{"compound": "Na3As-type Li3P", "system": "p-type carriers", "method": "HSE06+SOC", "S at carrier concentration 1e+18 cm⁻³ and T = 300 K [μV/K]": 562, "S at carrier concentration 1e+19 cm⁻³ and T = 300 K [μV/K]": 366, "S at carrier concentration 1e+20 cm⁻³ and T = 300 K [μV/K]": 184, "S at carrier concentration 1e+21 cm⁻³ and T = 300 K [μV/K]": 48}